* PdCuSn₈ (C222, #21): DFT (PBEsol) volumetric mass density 7.938 g/cm³, average nearest-neighbor distance ⟨d_NN⟩ 2.763 Å, a 6.365 Å, lattice constant b 11.55 Å, cell parameter along the c axis 6.373 Å, average distance from the Pd site to its 8 nearest neighbors 2.788 Å
* WTe2, sheet, +2% biaxial strain in its plane: DFT (PBEsol) electron affinity 3.84 eV
* Sn₂GeSi (P3m1, #156): PET-MAD-S 1.6 (machine-learned potential) bulk modulus B 55 GPa
* sodium metaniobate (Amm2, #38): GLLB-SC (remark: doubtful) hole eff. mass (directional harmonic avg.) 1.920 m0
* Mg2CdZnO4 (Cm): DFT (PBEsol) (remark: doubtful: it includes the strain energy of another functional's geometry) formation energy -1.95 eV per atom
* AlBAsSb (R3m): rev-vdW-DF2 calculated bandgap 0.00 eV
* Mg₄Te₃Se (P-43m, #215): PET-OMat-S+D3(BJ) (machine-learned potential) VRH shear modulus G 10.94 GPa, isotropic Young's modulus in the Voigt–Reuss–Hill (VRH) scheme 30.11 GPa, single-crystal elastic constant C11 49.01 GPa, single-crystal elastic constant C12 36.20 GPa, single-crystal elastic constant C44 15.66 GPa, Poisson's ratio ν_H in the Hill approximation 0.376
* Ru2RhCo (Pmm2), +3% biaxial strain in the (001) plane: DFT (PBEsol) a 2.745 Å, lattice constant b 4.289 Å, cell parameter along the c axis 4.481 Å, volumetric mass density 11.46 g/cm³, average nearest-neighbor distance ⟨d_NN⟩ 2.596 Å, minimum first-shell distance around Co 2.604 Å